Simulation summary

Formula; Symmetry; System; Functional; Distance from the H atom to its nearest neighbour, F (charge +2) [Å]; Displacement of the H atom from the lattice site (charge +2) [Å]; Distance from the H atom to its nearest neighbour, Y (charge -1) [Å]; Displacement of the H atom from the lattice site (charge -1) [Å]; Distance from the H atom to its nearest neighbour, Y (charge -2) [Å]; Displacement of the H atom from the lattice site (charge -2) [Å]
orthorhombic YF3; Pnma; H on F's site, on the 8d site with 3 Y + 8 F neighbours at a mean 2.55 Å; DFT-r2SCAN; 1.12; 1.75; 2.21; 0.11; 2.13; 0.88